Calculated properties

Q: What does r²SCAN give for a (100)-oriented zinc tantalate surface [P4_2/mnm, No. 136] (4.7 Å thin film)?
A: The surface energy is 1.1 J/m2.

Q: What does GGA-PBEsol give for a (11-20)-oriented YCuSi surface [P-6m2, No. 187] (8.1 Å thin film)?
A: The surface energy is 1.8 J/m2.

Q: What does optPBE-vdW give for a (101)-oriented Sr5AgZn4 surface [P4/mmm, No. 123] (7.5 Å thin film) (remark: doubtful: it includes the strain energy of another functional's geometry)?
A: The surface energy is 0.7 J/m2.

Task: estimate the HSE06 result for a (100)-oriented SrZn2Sn2 surface [P2_1/m, No. 11] (14.0 Å thin film) (remark: doubtful: it includes the strain energy of another functional's geometry).
Answer: surface energy 0.6 J/m2

Task: estimate the HSE06 result for the (110) surface of YZrCo2 [P4/mmm] (9.0 Å film) (remark: doubtful: it includes the strain energy of another functional's geometry).
Answer: surface energy 3.2 J/m2

Task: estimate the GGA-PBEsol result for a (100)-oriented YAu surface [Cmcm, No. 63] (7.4 Å thin film).
Answer: surface energy 1.3 J/m2

Q: What does PET-OMAD-S (machine-learned potential) give for a (10-10)-oriented ScPdP surface [P-62m, No. 189] (22.6 Å thin film)?
A: The surface energy is 1.7 J/m2.

Task: estimate the MS0 result for a (110)-oriented Ta4Mo5 surface [I4/mmm, No. 139] (6.8 Å thin film) (remark: doubtful: it includes the strain energy of another functional's geometry).
Answer: surface energy 3.0 J/m2

Q: What does LDA give for a (001)-oriented Ir4Rh3 surface [I4/mmm, No. 139] (13.3 Å thin film) (remark: doubtful: it includes the strain energy of another functional's geometry)?
A: The surface energy is 3.1 J/m2.

Q: What does HSE06 give for a (001)-oriented LaFeSi2 surface [Cmcm, No. 63] (6.0 Å thin film) (remark: doubtful: it includes the strain energy of another functional's geometry)?
A: The surface energy is 0.8 J/m2.

Task: estimate the HSEsol result for a (110)-oriented Ti2Nb3N5 surface [I4/mmm, No. 139] (4.3 Å thin film) (remark: doubtful: it includes the strain energy of another functional's geometry).
Answer: surface energy 1.5 J/m2

Task: estimate the GGA-PBEsol result for the (100) surface of Ru4Rh5 [I4/mmm] (8.0 Å film).
Answer: surface energy 3.0 J/m2